Relaxed structures from a DFT study of Si in place of Hf at the 180° domain wall on (010) in polar orthorhombic (Pca21) Hf0.5Zr0.5O2

They can include metastable forms and reference structures, such as a clean host or a free molecule. Learned potentials proposed many of the starting structures, and made any amorphous part.

The defect with the wall at one place (Hf43O176SiZr44), relaxed in r2SCAN+rVV10:
264
Lattice="5.1317 5.1459 0 -5.1317 5.1459 0 -0.1282 0.0544 54.5146" pbc="T T T"
O -3.848 6.195 0.007
O 1.284 6.195 0.007
Hf 0.053 2.498 1.18
Zr -2.479 5.213 1.202
Zr 2.653 5.213 1.202
Hf 0.053 7.644 1.18
O -0.754 0.778 2.215
O 1.807 1.886 2.178
O -0.754 5.924 2.215
O 1.807 7.032 2.178
O -0.89 3.389 2.728
O -0.89 8.535 2.728
O -3.455 4.421 2.777
O 1.677 4.421 2.777
Zr -2.609 2.725 3.816
Zr 2.523 2.725 3.816
Hf -0.045 5.003 3.832
Hf -0.045 10.149 3.832
O -1.299 1.383 4.78
O -3.881 6.349 4.775
O 1.251 6.349 4.775
O -1.3 6.529 4.78
O 1.252 3.789 5.172
O -1.295 3.939 5.169
O 3.837 3.939 5.169
O 1.253 8.935 5.172
Hf -0.026 2.415 6.123
Zr -2.591 5.307 6.131
Zr 2.54 5.307 6.131
Hf -0.026 7.561 6.123
O 1.834 1.926 7.074
O -0.719 5.837 7.099
O 4.413 5.837 7.099
O 1.834 7.072 7.074
O -0.733 3.265 7.803
O -3.309 4.496 7.829
O 1.823 4.497 7.829
O -0.733 8.411 7.803
Zr -2.607 2.735 8.781
Zr 2.525 2.735 8.781
Hf -0.042 4.978 8.788
Hf -0.042 10.124 8.787
O -1.312 1.347 9.711
O -3.894 6.367 9.709
O 1.238 6.367 9.708
O -1.313 6.493 9.71
O 1.236 3.794 10.142
O -1.312 3.919 10.14
O 3.819 3.919 10.14
O 1.236 8.94 10.142
Hf -0.042 2.401 11.065
Zr -2.608 5.304 11.075
Zr 2.523 5.304 11.075
Hf -0.042 7.547 11.066
O 1.826 1.92 12.018
O -0.726 5.826 12.04
O 4.402 5.829 12.046
O 1.826 7.067 12.018
O -0.728 3.252 12.754
O -3.301 4.491 12.779
O 1.83 4.492 12.778
O -0.726 8.396 12.755
Zr -2.601 2.723 13.725
Zr 2.527 2.723 13.727
Hf -0.041 4.97 13.729
Hf -0.041 10.118 13.732
O -1.307 1.347 14.679
O -3.896 6.35 14.663
O 1.24 6.352 14.663
O -1.312 6.484 14.666
O 1.233 3.773 15.074
O -1.31 3.925 15.085
O 3.82 3.928 15.082
O 1.237 8.917 15.079
Hf -0.049 2.414 16.026
Zr -2.62 5.286 16.028
Zr 2.508 5.292 16.026
Hf -0.047 7.546 16.014
O 1.753 1.862 16.997
O 1.743 7.007 17.031
O -0.832 5.873 17.054
O 4.284 5.895 17.084
O -0.739 3.263 17.695
O -3.33 4.415 17.694
O 1.788 4.437 17.673
O -0.733 8.416 17.66
Hf 0.031 10.162 18.637
Zr -2.549 2.671 18.696
Zr 2.576 2.682 18.657
Hf 0.02 5.041 18.666
O -3.843 6.292 19.628
O 1.283 6.297 19.72
O -1.287 6.597 19.803
O -1.313 1.451 19.926
O 1.266 3.685 19.949
O -1.3 4.102 19.909
O 3.837 4.099 19.862
O 1.278 8.823 20.037
Hf -0.1 2.629 21.092
Zr -2.703 5.201 21.071
Zr 2.503 5.16 21.094
Hf -0.127 7.727 21.1
O 1.387 1.618 22.047
O -1.638 8.676 22.105
O -1.568 3.566 22.245
O 1.039 4.147 22.32
O -1.27 6.205 22.326
O 1.325 6.715 22.257
O -4.284 4.277 22.49
O 3.999 6.094 22.582
Zr 2.446 2.538 23.47
Si 5.03 5.165 23.538
Hf -0.085 5.195 23.574
Zr 2.522 7.666 23.644
O 4.022 4.223 24.518
O -4.244 6.11 24.527
O -1.318 4.117 24.716
O 1.29 3.614 24.763
O 1.028 6.251 24.856
O -1.586 6.669 24.901
O 1.382 8.701 24.889
O 3.534 6.7 25.111
Hf -0.124 7.853 25.935
Hf -0.168 2.772 25.978
Zr -2.793 5.106 25.955
Zr 2.478 5.08 25.953
O 3.269 3.375 26.881
O -1.842 3.428 27.028
O 0.702 4.441 26.988
O 0.615 9.583 26.971
O 0.853 1.773 27.391
O -1.783 5.951 27.541
O 0.759 7.013 27.534
O 3.295 5.922 27.621
Zr -2.605 7.63 28.544
Hf -0.066 0.209 28.597
Hf -0.061 5.357 28.583
Zr 2.504 7.632 28.599
O 1.202 3.82 29.529
O 3.784 3.996 29.522
O 1.196 8.985 29.542
O -1.347 4.021 29.569
O -3.933 6.435 29.888
O 1.19 6.415 29.945
O -1.362 6.579 29.93
O -1.345 1.425 29.956
Hf -0.07 2.806 30.887
Zr 2.492 5.041 30.886
Zr -2.648 5.06 30.891
Hf -0.077 7.938 30.885
O -1.941 3.288 31.843
O -1.937 8.426 31.834
O -4.524 4.525 31.851
O 0.627 4.517 31.865
O 0.636 1.933 32.556
O -1.923 5.857 32.588
O 3.197 5.853 32.59
O 0.618 7.091 32.572
Hf -0.069 0.224 33.547
Zr -2.63 7.612 33.541
Zr 2.499 7.612 33.539
Hf -0.065 5.37 33.551
O 1.203 3.85 34.471
O -1.345 3.977 34.47
O 3.786 3.976 34.468
O 1.202 9 34.468
O -1.346 1.401 34.903
O -3.928 6.426 34.899
O 1.203 6.425 34.904
O -1.347 6.547 34.905
Hf -0.07 2.794 35.827
Zr -2.637 5.034 35.833
Zr 2.496 5.033 35.833
Hf -0.069 7.94 35.826
O -1.95 3.264 36.772
O -4.525 4.515 36.797
O 0.607 4.514 36.799
O -1.948 8.411 36.772
O 0.606 1.938 37.519
O -1.947 5.837 37.544
O 3.185 5.837 37.543
O 0.604 7.085 37.519
Hf -0.072 0.216 38.494
Hf -0.072 5.362 38.494
Zr -2.638 7.601 38.485
Zr 2.494 7.601 38.485
O 1.198 3.844 39.413
O -1.351 3.964 39.41
O 3.781 3.964 39.41
O 1.198 8.991 39.412
O -3.932 6.418 39.847
O 1.2 6.418 39.847
O -1.351 1.39 39.85
O -1.351 6.536 39.85
Hf -0.074 2.785 40.77
Zr -2.64 5.024 40.776
Zr 2.491 5.023 40.776
Hf -0.074 7.931 40.77
O -1.953 3.256 41.715
O -4.53 4.506 41.741
O 0.602 4.506 41.741
O -1.953 8.402 41.716
O 0.599 1.93 42.462
O -1.954 5.828 42.487
O 3.178 5.828 42.487
O 0.599 7.076 42.462
Hf -0.079 0.206 43.437
Hf -0.079 5.352 43.437
Zr -2.644 7.593 43.428
Zr 2.487 7.593 43.428
O 1.192 3.835 44.358
O -1.357 3.956 44.356
O 3.774 3.956 44.356
O 1.191 8.981 44.358
O -1.357 1.384 44.792
O -3.938 6.407 44.789
O 1.193 6.407 44.789
O -1.357 6.53 44.793
Hf -0.079 2.775 45.714
Zr -2.645 5.017 45.721
Zr 2.486 5.017 45.721
Hf -0.079 7.921 45.714
O -1.946 3.254 46.669
O -4.522 4.489 46.695
O 0.61 4.489 46.695
O -1.946 8.4 46.669
O 0.597 1.915 47.4
O -1.956 5.826 47.425
O 3.176 5.826 47.425
O 0.597 7.061 47.4
Hf -0.094 0.192 48.379
Hf -0.094 5.338 48.379
Zr -2.66 7.591 48.371
Zr 2.471 7.592 48.371
O 1.173 3.813 49.328
O -1.374 3.963 49.326
O 3.758 3.963 49.325
O 1.173 8.959 49.328
O -1.371 1.402 49.725
O -3.952 6.371 49.72
O 1.18 6.371 49.72
O -1.371 6.548 49.725
Hf -0.077 2.749 50.67
Zr -2.644 5.027 50.685
Zr 2.488 5.027 50.685
Hf -0.077 7.895 50.67
O -1.807 3.325 51.716
O -1.807 8.471 51.716
O -4.372 4.371 51.763
O 0.759 4.371 51.763
O 0.633 1.833 52.287
O -1.928 5.861 52.324
O 3.204 5.861 52.324
O 0.633 6.979 52.287
Hf -0.169 0.11 53.323
Hf -0.169 5.256 53.323
Zr -2.768 7.682 53.302
Zr 2.364 7.682 53.302
O -1.396 1.556 54.494
O 1.149 3.774 54.503
O -1.398 4.032 54.507
O 3.734 4.032 54.507
O -1.396 6.702 54.494
O 1.149 8.92 54.503

The defect with the wall at one place (Hf43O176SiZr44), relaxed in r2SCAN+rVV10:
264
Lattice="5.1317 5.1459 0 -5.1317 5.1459 0 -0.1282 0.0544 54.5146" pbc="T T T"
O -1.253 3.979 0.001
O 3.878 3.979 0.001
O -3.841 6.199 0.009
O 1.291 6.199 0.009
Hf 0.066 2.499 1.179
Zr -2.465 5.221 1.2
Zr 2.667 5.221 1.2
Hf 0.066 7.645 1.179
O -0.733 0.777 2.217
O 1.829 1.899 2.18
O -0.733 5.923 2.217
O 1.829 7.045 2.18
O -0.849 3.386 2.744
O -0.849 8.532 2.744
O -3.416 4.435 2.791
O 1.716 4.435 2.791
Zr -2.578 2.731 3.819
Zr 2.553 2.731 3.819
Hf -0.014 5.011 3.835
Hf -0.014 10.157 3.835
O -1.268 1.389 4.788
O -3.849 6.357 4.783
O 1.282 6.357 4.783
O -1.268 6.535 4.788
O 1.287 3.797 5.181
O -1.261 3.947 5.179
O 3.871 3.947 5.178
O 1.287 8.943 5.181
Hf 0.009 2.423 6.129
Zr -2.557 5.315 6.136
Zr 2.575 5.315 6.136
Hf 0.009 7.569 6.129
O -0.682 0.7 7.111
O 1.871 1.935 7.085
O -0.682 5.846 7.111
O 1.871 7.082 7.085
O -0.689 3.275 7.814
O -3.265 4.506 7.84
O 1.866 4.506 7.84
O -0.689 8.421 7.814
Zr -2.561 2.745 8.788
Zr 2.571 2.745 8.788
Hf 0.004 4.989 8.796
Hf 0.004 10.135 8.796
O -1.265 1.358 9.725
O -3.846 6.379 9.722
O 1.285 6.379 9.721
O -1.265 6.504 9.724
O 1.286 3.807 10.156
O -1.263 3.93 10.154
O 3.869 3.93 10.153
O 1.286 8.953 10.155
Hf 0.009 2.412 11.077
Zr -2.557 5.318 11.085
Zr 2.575 5.318 11.084
Hf 0.009 7.558 11.076
O 1.884 1.936 12.031
O 1.884 7.083 12.029
O -0.67 0.691 12.056
O -0.668 5.837 12.054
O -0.665 3.263 12.773
O -3.242 4.508 12.798
O 1.889 4.509 12.798
O -0.667 8.41 12.772
Zr -2.549 2.74 13.738
Zr 2.583 2.743 13.738
Hf 0.016 4.985 13.745
Hf 0.016 10.127 13.746
O -1.252 1.351 14.678
O -3.837 6.374 14.674
O 1.296 6.375 14.67
O -1.254 6.501 14.671
O 1.296 3.8 15.105
O -1.252 3.924 15.102
O 1.297 8.946 15.103
O -1.252 9.075 15.107
Hf 0.018 2.409 16.022
Zr -2.543 5.312 16.032
Zr 2.579 5.314 16.036
Hf 0.019 7.555 16.032
O -0.694 0.71 17.037
O -0.664 5.832 17.001
O -3.256 7.065 16.992
O 1.885 7.075 16.988
O -0.657 3.258 17.719
O -3.239 4.489 17.73
O 1.898 4.494 17.74
O -0.665 8.411 17.719
Zr -2.506 2.732 18.686
Zr 2.584 2.732 18.692
Hf 0.031 4.982 18.696
Hf 0.042 10.128 18.687
O -3.817 6.345 19.635
O 1.328 6.354 19.624
O -1.23 6.511 19.622
O -1.208 1.368 19.736
O 1.297 3.778 20.041
O -1.24 3.963 20.034
O 1.319 8.92 20.014
O -1.234 9.097 20.049
Hf 0.032 7.577 20.946
Zr -2.56 5.301 20.998
Zr 2.607 5.306 21
Hf 0.034 2.408 21.062
O 1.87 1.962 21.911
O 1.812 7.041 21.933
O -0.835 6.005 22.049
O -0.677 0.72 22.282
O -0.864 3.371 22.559
O 1.721 4.512 22.571
O -3.493 4.58 22.621
O -0.583 8.545 22.628
Zr 2.676 2.834 23.513
Si 0.114 10.008 23.5
Zr -2.593 2.739 23.593
Hf -0.019 5.046 23.592
O 0.857 0.967 24.551
O 3.894 4.402 24.609
O 1.087 6.314 24.681
O 1.119 8.841 24.73
O 1.258 3.616 24.803
O -1.373 4.21 24.829
O -1.504 6.731 24.761
O -1.647 1.714 24.993
Zr -2.839 5.245 25.905
Hf -0.156 2.631 25.979
Zr 2.478 5.232 25.951
Hf -0.117 7.749 25.98
O -1.577 8.75 27.004
O -4.118 4.155 27.144
O 1.161 1.556 27.151
O -1.485 3.625 27.212
O 1.052 4.179 27.17
O -1.434 6.218 27.236
O 1.149 6.721 27.222
O 3.718 6.193 27.347
Zr 2.472 2.587 28.422
Hf -0.128 5.209 28.436
Hf -0.066 0.08 28.497
Zr 2.493 7.697 28.486
O 3.735 4.075 29.531
O 1.167 3.696 29.604
O -1.388 4.097 29.631
O 1.17 8.85 29.6
O 1.078 1.192 29.754
O 1.055 6.311 29.78
O -1.502 6.63 29.791
O -1.484 1.465 29.859
Hf -0.162 2.748 30.873
Zr -2.741 5.08 30.881
Zr 2.391 5.061 30.862
Hf -0.166 7.862 30.851
O 3.178 3.297 31.828
O 0.577 9.606 31.85
O -1.957 3.309 31.864
O 0.605 4.454 31.881
O 0.674 1.858 32.473
O -1.89 5.883 32.516
O 3.215 5.867 32.528
O 0.655 7.02 32.483
Hf -0.106 0.192 33.512
Hf -0.099 5.343 33.524
Zr -2.664 7.609 33.503
Zr 2.463 7.6 33.511
O 1.163 3.819 34.462
O -1.386 3.975 34.463
O 3.744 3.971 34.457
O 1.159 8.968 34.454
O -1.387 1.392 34.873
O -3.971 6.401 34.861
O 1.158 6.401 34.873
O -1.391 6.543 34.871
Hf -0.108 2.773 35.808
Zr -2.677 5.025 35.813
Zr 2.457 5.022 35.816
Hf -0.108 7.921 35.808
O -1.977 3.255 36.761
O 0.581 4.494 36.788
O -1.974 8.402 36.762
O 0.579 9.642 36.785
O 0.587 1.92 37.497
O -1.967 5.827 37.522
O 3.164 5.827 37.523
O 0.584 7.068 37.498
Hf -0.098 0.202 38.476
Hf -0.098 5.348 38.476
Zr -2.663 7.589 38.468
Zr 2.468 7.59 38.467
O 1.175 3.831 39.402
O -1.375 3.954 39.399
O 3.757 3.954 39.4
O 1.174 8.978 39.402
O -1.376 1.381 39.835
O -3.958 6.404 39.832
O 1.174 6.404 39.833
O -1.376 6.527 39.836
Hf -0.095 2.773 40.756
Zr -2.662 5.015 40.763
Zr 2.47 5.015 40.763
Hf -0.095 7.919 40.756
O -1.969 3.249 41.707
O 0.586 4.493 41.733
O -1.969 8.395 41.708
O 0.586 9.639 41.733
O 0.585 1.921 42.451
O -1.968 5.819 42.477
O 3.164 5.819 42.477
O 0.585 7.067 42.451
Hf -0.092 0.199 43.425
Hf -0.092 5.345 43.425
Zr -2.658 7.585 43.416
Zr 2.474 7.585 43.416
O 1.181 3.827 44.352
O -1.368 3.95 44.35
O 3.763 3.95 44.35
O 1.181 8.973 44.352
O -1.37 1.379 44.785
O -3.951 6.398 44.781
O 1.181 6.398 44.781
O -1.37 6.524 44.785
Hf -0.087 2.768 45.706
Zr -2.654 5.012 45.713
Zr 2.478 5.012 45.713
Hf -0.087 7.914 45.706
O -1.949 3.252 46.666
O -4.525 4.481 46.692
O 0.606 4.481 46.692
O -1.949 8.398 46.666
O 0.596 1.911 47.395
O -1.958 5.821 47.42
O 3.174 5.821 47.42
O 0.596 7.057 47.395
Hf -0.096 0.188 48.372
Hf -0.096 5.334 48.372
Zr -2.662 7.588 48.364
Zr 2.47 7.588 48.364
O 1.175 3.81 49.328
O -1.373 3.96 49.326
O 3.759 3.96 49.326
O 1.175 8.956 49.328
O -1.371 1.401 49.722
O -3.952 6.366 49.717
O 1.179 6.366 49.717
O -1.371 6.547 49.722
Hf -0.073 2.746 50.666
Zr -2.64 5.026 50.682
Zr 2.491 5.026 50.682
Hf -0.073 7.892 50.666
O -1.795 3.327 51.72
O -1.795 8.473 51.72
O -4.361 4.364 51.767
O 0.771 4.364 51.767
O 0.644 1.83 52.285
O -1.918 5.861 52.323
O 3.214 5.861 52.323
O 0.644 6.976 52.285
Hf -0.16 0.111 53.321
Hf -0.16 5.257 53.321
Zr -2.761 7.684 53.299
Zr 2.37 7.684 53.299
O -1.388 1.559 54.494
O 1.165 3.778 54.508
O -1.388 6.705 54.494
O 1.165 8.924 54.508
